| Formula | System | Theory | Remark | Log10 of the rate constant of crossing the barrier in s⁻¹ (100 °C) | Log10 of the rate constant of crossing the barrier in s⁻¹ (200 °C) | Log10 of the rate constant of crossing the barrier in s⁻¹ (300 °C) | Log10 of the rate constant of crossing the barrier in s⁻¹ (400 °C) |
|---|---|---|---|---|---|---|---|
| amorphous SiO2 with 4.1 OH per nm² | reaction O-H* + O-GeF3* → (O)2GeF2* + HF (later ligand exchange; following O-H* + GeF4 → O-GeF3* + HF; the grafted Ge is bonded to one O and one OH of the surface), 1.45 nm² cell | transition-state theory on ωB97M-V//r²SCAN+rVV10 with a CCSD(T) cluster correction | r2SCAN+rVV10 missed its lab check on barriers; one patch of a glass that a learned potential made | -0.7 | 2.1 | 3.9 | 5.2 |